Calculated properties

## La4Fe3IrSi4 [P-4m2]
r2SCAN meta-GGA results
E_form: -0.60 eV atom⁻¹

## FeRh₄Zn₃ [Pmmm]
r2SCAN meta-GGA results
E_form: -0.40 eV atom⁻¹

## RbPuO(AsO4) [C2/c]
r2SCAN+U results
E_form: -2.42 eV atom⁻¹

## Y₂Ru₂In [P4/mbm]
r2SCAN meta-GGA results
E_form: -0.40 eV atom⁻¹

## Ce₂Co₃Si₅ [Ibam]
r2SCAN meta-GGA results
E_form: -0.70 eV atom⁻¹

## CrRhSnO₆ [P4₂nm]
r2SCAN+U results
E_form: -1.63 eV atom⁻¹

## RbNa₃Be₄Cl₁₂ [R32]
r2SCAN+rVV10 results
E_form: -1.85 eV atom⁻¹

## FeNiPtCu [I4̄m2]
r2SCAN meta-GGA results
E_form: -0.21 eV atom⁻¹